With PBEsol on rescaled r2SCAN geometries, we obtain for one B atom captured by the N monovacancy in tantalum mononitride (P-62m) (remark: not checked against measurements) a log₁₀ cv for 50% B trapping at 100 °C (cv in vacancies per host atom) of -60.0, a log₁₀ cv for 50% B trapping at 400 °C (cv in vacancies per host atom) of -33.0 and a log₁₀ cv for 50% B trapping at 800 °C (cv in vacancies per host atom) of -20.5.
Calculations on one B atom captured by the Al monovacancy in Al1 N1 Ti2 (P6_3/mmc) with r2SCAN+rVV10 on rescaled r2SCAN geometries (remark: not checked against measurements) yield a log₁₀ cv for 50% B trapping at 100 °C (cv in vacancies per host atom) of -27.8, a log₁₀ cv for 50% B trapping at 400 °C (cv in vacancies per host atom) of -16.3 and a log₁₀ cv for 50% B trapping at 800 °C (cv in vacancies per host atom) of -11.0.
With PBEsol on rescaled r2SCAN geometries, we obtain for B trapped at a vacancy in Ta (P42/mnm) (the lowest of the inequivalent Ta sites) (remark: not checked against measurements) a log₁₀ cv for 50% B trapping at 100 °C (cv in vacancies per host atom) of -26.8, a log₁₀ cv for 50% B trapping at 400 °C (cv in vacancies per host atom) of -15.6 and a log₁₀ cv for 50% B trapping at 800 °C (cv in vacancies per host atom) of -10.4.
With r2SCAN+rVV10 on rescaled r2SCAN geometries, we obtain for B trapped at a vacancy of Ru in RuO2 (P42/mnm) (remark: not checked against measurements; run without spin, though r2SCAN would give the crystal moments) a log₁₀ cv for 50% B trapping at 100 °C (cv in vacancies per host atom) of -41.5, a log₁₀ cv for 50% B trapping at 400 °C (cv in vacancies per host atom) of -23.3 and a log₁₀ cv for 50% B trapping at 800 °C (cv in vacancies per host atom) of -14.9.